First-principles data

## Zr2TiS4 (C2/m)
r2SCAN results
states at the Fermi level per eV per atom of its element (Zr 4d): 0.66
states at the Fermi level per eV per atom of its element (Ti 3d): 0.92
states at the Fermi level per eV per atom of its element (S 3p): 0.068

## Nb2CoNi3 (P63/mmc)
r2SCAN results
states at the Fermi level per eV per atom of its element (Nb 4d): 1.78
states at the Fermi level per eV per atom of its element (Co 3d): 0.94
states at the Fermi level per eV per atom of its element (Ni 3d): 0.84

## La11Pt4In9 (Cmmm)
r2SCAN results
states at the Fermi level per eV per atom of its element (La 5d): 0.77
states at the Fermi level per eV per atom of its element (La 4f): 0.090
states at the Fermi level per eV per atom of its element (Pt 5d): 0.13
states at the Fermi level per eV per atom of its element (In 5s): 0.029
states at the Fermi level per eV per atom of its element (In 5p): 0.37

## La3Pd4Al4 (I-43m)
r2SCAN results
states at the Fermi level per eV per atom of its element (La 5d): 1.73
states at the Fermi level per eV per atom of its element (La 4f): 0.16
states at the Fermi level per eV per atom of its element (Pd 4d): 0.30
states at the Fermi level per eV per atom of its element (Al 3p): 0.89

## V12AuGe3 (Pmmm)
r2SCAN results
states at the Fermi level per eV per atom of its element (V 3d): 1.08
states at the Fermi level per eV per atom of its element (Au 5d): 0.17
states at the Fermi level per eV per atom of its element (Ge 4s): 0.013
states at the Fermi level per eV per atom of its element (Ge 4p): 0.15

## Pd6As2Se (C2/m)
r2SCAN results
states at the Fermi level per eV per atom of its element (Pd 4d): 0.33
states at the Fermi level per eV per atom of its element (As 4s): 0.091
states at the Fermi level per eV per atom of its element (As 4p): 0.40
states at the Fermi level per eV per atom of its element (Se 4p): 0.65

## MnCr2RuO8 (Cmmm)
r2SCAN+U results
states at the Fermi level per eV per atom of its element (Mn 3d): 0.14
states at the Fermi level per eV per atom of its element (Cr 3d): 0.66
states at the Fermi level per eV per atom of its element (Ru 4d): 0.88
states at the Fermi level per eV per atom of its element (O 2p): 0.19

## CaScIn2 (Fm-3m)
r2SCAN results
states at the Fermi level per eV per atom of its element (Ca 3d): 0.35
states at the Fermi level per eV per atom of its element (Sc 3d): 0.95
states at the Fermi level per eV per atom of its element (In 5s): 0.028
states at the Fermi level per eV per atom of its element (In 5p): 0.29

## Sc4PtZn3 (Pmmm)
r2SCAN results
states at the Fermi level per eV per atom of its element (Sc 3d): 0.80
states at the Fermi level per eV per atom of its element (Pt 5d): 0.12
states at the Fermi level per eV per atom of its element (Zn 3d): 0.016

## Ca4AlGe3 (Pmm2)
r2SCAN results
states at the Fermi level per eV per atom of its element (Ca 3d): 0.23
states at the Fermi level per eV per atom of its element (Al 3p): 0.34
states at the Fermi level per eV per atom of its element (Ge 4s): 0.014
states at the Fermi level per eV per atom of its element (Ge 4p): 0.15

## Ag2CuSiS4 (I-4)
r2SCAN results
states at the Fermi level per eV per atom of its element (Ag 4d): 0.39
states at the Fermi level per eV per atom of its element (Cu 3d): 1.14
states at the Fermi level per eV per atom of its element (Si 3p): 0.042
states at the Fermi level per eV per atom of its element (S 3p): 0.77

## Co2IrSi (F-43m)
r2SCAN results
states at the Fermi level per eV per atom of its element (Co 3d): 0.75
states at the Fermi level per eV per atom of its element (Ir 5d): 0.40
states at the Fermi level per eV per atom of its element (Si 3p): 0.16

## CaNiTa2N4 (Cmcm)
r2SCAN results
states at the Fermi level per eV per atom of its element (Ca 3d): 0.052
states at the Fermi level per eV per atom of its element (Ni 3d): 0.83
states at the Fermi level per eV per atom of its element (Ta 5d): 0.20
states at the Fermi level per eV per atom of its element (N 2p): 0.16

## Mg2PdPt9 (P4/mmm)
r2SCAN results
states at the Fermi level per eV per atom of its element (Pd 4d): 0.74
states at the Fermi level per eV per atom of its element (Pt 5d): 0.89

## ScNiAuZn (F-43m)
r2SCAN results
states at the Fermi level per eV per atom of its element (Sc 3d): 0.69
states at the Fermi level per eV per atom of its element (Ni 3d): 0.58
states at the Fermi level per eV per atom of its element (Au 5d): 0.081
states at the Fermi level per eV per atom of its element (Zn 3d): 0.007

## Y2In5Sn (Pbam)
r2SCAN results
states at the Fermi level per eV per atom of its element (Y 4d): 0.41
states at the Fermi level per eV per atom of its element (In 5s): 0.077
states at the Fermi level per eV per atom of its element (In 5p): 0.22
states at the Fermi level per eV per atom of its element (Sn 5s): 0.079
states at the Fermi level per eV per atom of its element (Sn 5p): 0.24